{"compound": "Rh8Al", "space_group": "I4/mmm", "system": "neutral B interstitial, 27-atom cell", "method": "r2SCAN meta-GGA", "largest shift of a host atom [Å]": 0.246}